amorphous oxide of In and Ga in the atomic ratio 3:1, In atom (neighbours O at 2.02, 2.05, 2.12 and 2.18 Å; nearest metal Ga at 3.11 Å; 2.12 Å from the defect) at an O vacancy (charge +1; the missing O was bonded to 3 In and 1 Ga; nearest metals In at 2.1 Å, In at 2.1 Å, Ga at 2.4 Å, In at 2.6 Å and In at 3.6 Å)
functional: HSE06 on r2SCAN geometries
remark: a learned potential made the glass; it may ionize in a larger cell; this form is never the stable one in HSE06
atomic s spin population ρs in the PAW sphere: 0.030 electrons
np↑ − np↓ within the atomic PAW sphere: 0.025 electrons
d-orbital spin population in the atom's PAW sphere: 0.010 electrons

In and Gd co-doped wurtzite AlN (16.7% and 16.7% of cation sites, respectively), σ = 0, single SQS configuration, Al32In8Gd8N48
functional: r2SCAN
remark: the same calculation in r2SCAN+rVV10 missed its lab check
electromechanical coupling factor kt²: 6.8 %

loss of CO from gas-phase Fe(C4H6)(CO)2⁺ to form Fe(C4H6)(CO)⁺, ligand: butadiene
functional: ωB97M-V//ωB97X-D3(BJ)
remark: not checked against measurements; a ground state's spin is unsure
ΔE_diss(0 K): 0.75 eV

amorphous oxide of Ga and Zn in the atomic ratio 2:1, Zn atom (bonded to 4 O; 3.88 Å from the defect) at interstitial H (charge +1; as a hydroxyl; nearest metals Ga at 2.4 Å, Ga at 2.5 Å, Zn at 2.8 Å, Zn at 2.9 Å and Zn at 3.3 Å)
functional: r2SCAN
remark: such values missed their lab check; a learned potential made the glass; includes a lasting rearrangement of the glass; the sign means little, as η is near 1
QCC C_Q for Zn-67: -28.3 MHz
quadrupolar asymmetry parameter ηQ: 0.93

HfO2(-111) (monoclinic, hydroxylated, 2.3 terminal OH nm⁻² + 2.3 bridging OH nm⁻²), Hf atom (in C8H20HfN2; bonded to 2 N, and to 4 O of the surface) of the adsorbed product of the step O-H* + O-Hf(NEt2)3* → (O)2Hf(NEt2)2* + HNEt2 (earlier: Hf(NEt2)4 binds at O-H and loses NEt2 as HNEt2), at a coverage of 0.76/nm²
functional: r2SCAN ΔSCF on r2SCAN+rVV10 geometries
remark: its lab check passed, but had no case like this; the product may have lower forms; less sure for a transition metal in a compound
Hf 4f7/2 chemical shift referenced to the substrate's own Hf 4f7/2 line: -0.99 eV
initial-state Hf 4f7/2 chemical shift referenced to the substrate signal: -1.02 eV
final-state (screening) contribution to the Hf 4f7/2 binding energy shift from the substrate line: 0.03 eV

layered hexagonal (held flat) AlN with compensating vacancies on 4.17% of the cation sites and compensating vacancies on 4.17% of the N sites, Al46N46 supercell, zero stress
functional: r2SCAN+rVV10
remark: the same calculation in HSE06 missed its lab check
calculated band gap (counting any defect levels): 2.02 eV

gas-phase reaction NiCl → Ni + Cl
functional: a collision-limit estimate on ωB97M-V//PBE0-D3(BJ)
remark: not checked against measurements; unsure, as CCSD(T) disagrees; a ground state's spin is unsure
upper bound on log10(k∞/s⁻¹) at 200 °C: -26.1
upper bound on log10(k∞/s⁻¹) at 300 °C: -19.0
upper bound on log10(k∞/s⁻¹) at 400 °C: -13.9

amorphous Al2O3 film on amorphous InGa3Zn2O8, O atom (bonded to 1 Ga at 1.89 Å, 1 Zn at 1.93 Å and 1 W at 1.97 Å; bonded to the added W; 1.9 Å into the amorphous InGa3Zn2O8 from the interface) at W on Ga's site with added H (charge +3; spin moment 1 μB; 2.7 Å into the amorphous InGa3Zn2O8 from the interface) in a stack
functional: PBEsol ΔSCF on HSE06 geometries
remark: atoms' shifts narrowly missed their lab check; one small model of the interface; includes a wider rearrangement of the stack; a lower structure may be missing
ΔE_init(O 1s) relative to the mean binding energy inside defect-free a-InGa3Zn2O8: 1.55 eV
O 1s binding energy shift arising from final-state effects, relative to the average line inside the amorphous InGa3Zn2O8 in the absence of the defect: -0.20 eV

Cu2ScAl [Fm-3m]
functional: PBEsol
remark: not checked against measurements
squared Drude plasma energy: 25.9 eV²

CH* on CHC-precovered Rh(111), 3.0 CHC nm⁻², lateral cell area: 1.01 nm²
functional: rev-vdW-DF2
remark: this method missed its lab check on clean surfaces
formation energy (reference species: CH4(g), H2(g)): 0.76 eV
change in adsorption energy relative to the clean surface (positive = weaker binding): 0.17 eV

BaNiO3-type barium titanium selenide, r2SCAN-relaxed structure
functional: r2SCAN + SOC + Boltzmann transport with a constant mean free path
remark: not checked against measurements; without dispersion, so weakly bound layers or chains may lie too far apart
orbital contribution to the transverse MR ratio (3-axis avg., B·λ = 100 T·nm): 3.0 %
orbital contribution to the transverse MR ratio (3-axis avg., B·λ = 1000 T·nm): 72 %
orbital contribution to the longitudinal magnetoresistance at Bλ = 100 T nm, averaged over x, y and z: 0.81 %
orbital contribution to the longitudinal magnetoresistance at Bλ = 1000 T nm, averaged over x, y and z: 11 %

gas-phase dissociative ionization e⁻ + Mo(NtBu)2(NH2)2 → Mo(NtBu)2(NH2) + NH2⁺ + 2 e⁻
functional: ωB97M-V//ωB97X-D3(BJ)
remark: not checked against measurements
0 K thermochemical threshold energy: 14.65 eV

gaseous SiCl2(OEt)⁻, singlet, anion of: dichloro(ethoxo)silicon
functional: ωB97X-D3(BJ)
energy of zero-point vibrations: 2.010 eV

asymmetric 34.3° tilt grain boundary about [110], (-6 6 5)/(1 -1 -3) in bcc Mo
functional: r2SCAN
ΔV/A: 0.28 Å
minimum Mo-Mo distance: 2.37 Å

zirconium nitride [Fm-3m, cubic], under uniaxial tension along [100], all other stress components relaxed
functional: PBEsol
remark: the same calculation in r2SCAN missed its lab check; in r2SCAN an instability sets in before the peak
ideal strength in tension (first peak of the true stress vs. strain curve): 31.5 GPa

IrH(PF3)4 adsorbed on the Al/Ir termination of IrAl(110)
functional: rev-vdW-DF2
remark: this method missed its lab check
E_ads (negative if bound): -0.58 eV
formation energy relative to Ir(s), HF(g), PH3(g) and H2(g): -8.18 eV

elementary step CHC* + * → CH* + C* on Pt(111)
functional: harmonic transition-state theory on optB88-vdW//rev-vdW-DF2
remark: the same calculation in rev-vdW-DF2 missed its lab check on barriers
log₁₀ of the forward rate constant kf (s⁻¹) at 200 °C: 4.4
log₁₀ of the forward rate constant kf (s⁻¹) at 300 °C: 5.8
log₁₀ of the forward rate constant kf (s⁻¹) at 400 °C: 6.7
log10 of the reverse rate coefficient in s⁻¹ per surface site at 300 °C, for unit coverages of the reacting species: -1.0

SnCl3⁻ formation by electron attachment to gas-phase SnCl4 with loss of a neutral chlorine atom
functional: ωB97M-V//ωB97X-D3(BJ)
remark: not checked against measurements
0 K thermochemical threshold energy: -0.53 eV

fluorinated anatase TiO2(001), with 4.7 terminal F per nm², surface Ti atom (bonded to F and 4 O; 1.4 Å below the surface's top heavy atom; one of 6 alike)
functional: r2SCAN on r2SCAN+rVV10 geometries
remark: the real surface's full reconstruction is left out
Bader effective charge of titanium in the ground state: 2.32 e
Bader charge on Ti in the core-hole state, including the charge of the hole: 2.13 e

OH-terminated amorphous SiO2 (4.1 OH nm⁻²), reaction [C2H2N3]* + Hf(NMe2)4 → NMe2* + [C2H2N3]Hf(NMe2)3 (Hf(NMe2)4 = tetrakis(dimethylamido)hafnium) at a full inhibitor layer of 1,2,4-triazole (bound by triazole + OH* → C2H2N3* + H2O; 3.4 per nm²), surface cell area 1.45 nm², p = 10 Pa
functional: transition-state theory on HSE06-D3(BJ)//r2SCAN+rVV10
remark: not checked against measurements; one patch of a glass that a learned potential made; the slab has a lower form; with estimated vibrations
Arrhenius activation energy for desorption of the gaseous product at 250 °C: 0.94 eV
log10 k_des (k_des in s⁻¹) for the gaseous product at 250 °C: 11.3

amorphous 3:1:2 indium-gallium-zinc oxide, In atom (bonded to 5 O; to 6 O without the defect; 2.60 Å from the defect) at an O vacancy (charge 0; the missing O was bonded to 2 In, 1 Ga and 1 Zn; nearest metals Ga at 1.5 Å, In at 1.9 Å, Zn at 2.0 Å, In at 2.6 Å and Ga at 3.0 Å)
functional: LAK on r2SCAN geometries
remark: such values missed their lab check, which had only other elements; a learned potential made the glass
¹¹⁵In nuclear quadrupole coupling constant (C_Q): -204 MHz

Mo + Mo system (two neutral atoms in free space), lowest electronic state found, unrestricted calculation
functional: scalar-relativistic r2SCAN
number of spin-up minus spin-down electrons with the atoms 0.9 Å apart: 0.00
number of spin-up minus spin-down electrons with the atoms 1 Å apart: 0.00

clean Si0.25Ge0.75(001)-2×1, band of the bend of SiH bonded to two Ge and Si (2 modes per cell) at the reacting site after the step SiH2Cl2(g) → SiHCl2* + H* (at the two atoms of one dimer (bare Si and bare Si)), A_cell = 2.5 nm²
functional: PBEsol
remark: the product may have lower forms
intensity-weighted average harmonic wavenumber: 573 cm⁻¹

gaseous MoBr5⁺, singlet, cation of: molybdenum pentabromide
functional: ωB97X-D3(BJ)
remark: a ground state's spin is unsure
Hirshfeld partial charge on molybdenum: 0.63 e
algebraically smallest Hirshfeld charge of an individual bromine atom: 0.05 e
maximum Br partial atomic charge (Hirshfeld): 0.16 e

gaseous Ir(PMe3), name: (trimethylphosphine)iridium
functional: CCSD(T)//ωB97X-D3(BJ)
remark: not checked against measurements
VIE: 6.98 eV
adiabatic ionization energy (AIE): 6.83 eV

a-InGaZnO4, O atom (bonded to 3 Ga and 1 Zn; 3.44 Å from the defect) at interstitial H (charge -1; as H on metal; nearest metals Zn at 1.6 Å, Zn at 1.7 Å, In at 3.2 Å, In at 3.2 Å and Ga at 3.3 Å)
functional: HSE06 on r2SCAN geometries
remark: such values missed their lab check; a learned potential made the glass; usually not the lowest form at this charge; the sign means little, as η is near 1
¹⁷O QCC (C_Q): -4.42 MHz

clean tungsten (110) surface, reaction Zr(NMe2)4 → C8H23N4Zr* + H* (by C-H scission; Zr(NMe2)4 = tetrakis(dimethylamido)zirconium) at a full inhibitor layer of acetylacetone (enol) (bound by Hacac → C5H7O2* + ½ H2; 2.7 per nm²), surface cell area 1.48 nm², p = 10 Pa
functional: transition-state theory on rev-vdW-DF2//r2SCAN+rVV10
remark: not checked against measurements; a product has no bond to the surface, and might desorb; an unconfirmed saddle; assumes that the H is carried off; with estimated vibrations
common logarithm of the net per-site reaction rate in s⁻¹ at 150 °C, competition from other reactions ignored: -21.9
common logarithm of the net per-site reaction rate in s⁻¹ at 250 °C, competition from other reactions ignored: -19.1
common logarithm of the net per-site reaction rate in s⁻¹ at 350 °C, competition from other reactions ignored: -17.1

[Sc(HO2)(OH)(H2O)4]⁺ cation in water, distorted pentagonal bipyramidal, singlet, ligand bound by 1 O and 1 OH, protonated at coordinated O; ligand, in any protonation state: peroxide
functional: B3LYP-D4/C-PCM with no outer waters
highest harmonic vibrational frequency: 3836 cm⁻¹

F segregant at the N-terminated Rh(111)/TiN(111) coincidence interface, 1 solute per 1.00 nm², 16:13 surface unit cell match, twist angle 13.9°, TiN strain -0.4% and -0.4%
functional: r2SCAN
remark: this method missed its lab check; an idealized interface, with no sites tried inside the TiN; a lower, rearranged form isn't counted; the host has moments that may be an artifact
Rice-Wang change in cleavage work per impurity atom (negative when embrittling), impurity left on the TiN side of the cleaved interface: -3.25 eV
shift in the work of separation per unit interface area due to segregation, for cleavage leaving the solute on TiN: -0.52 J m-2

amorphous 1:2:1 indium-gallium-zinc oxide, O vacancy holding one H (charge 0; as H on metal; the missing O was bonded to 1 In, 1 Ga and 1 Zn; nearest metals Ga at 1.8 Å, In at 2.1 Å, Zn at 2.5 Å, Ga at 2.9 Å and Zn at 3.1 Å)
functional: HSE06
remark: not checked against measurements; a learned potential made the glass; it may ionize in a larger cell
relative energy E_rel (zero at the mean of the two neighboring charge states, positive for a never-stable form): 0.79 eV

rutile TiO2 supercell (8 formula units) with 2 Al and 2 Ta substituting for Ti atoms, lowest arrangement found, stress-free, space group Imma, the ideal rutile cell's axes a ≤ b, single domain at 0 K and fixed strain
functional: r2SCAN+rVV10 with PBEsol's Born charges and ε∞
remark: this method missed its lab check; undoped rutile TiO2 comes out much too soft
lowest eigenvalue of ε(0): 31.4
intermediate principal static relative permittivity: 71.5
max. principal static k-value: 89.5

zincblende indium phosphide [F-43m, cubic], Cl diffusing interstitially, path: the lowest for long-range travel, charge +1
functional: PBEsol
remark: the same calculation in r2SCAN missed its lab check
minimum eigenvalue of ΔPij = Pij(saddle) − ⟨Pij(ground state)⟩, averaged over orientations, P being the elastic dipole tensor (positive for expansion): -1.6 eV
middle eigenvalue of ΔP = P_saddle − ⟨P_ground state⟩, with ⟨ ⟩ the average over orientations (positive for lattice expansion): 2.4 eV
largest eigenvalue of ΔPij = Pij(saddle) − ⟨Pij(ground state)⟩ averaged over orientations (positive for lattice expansion): 3.3 eV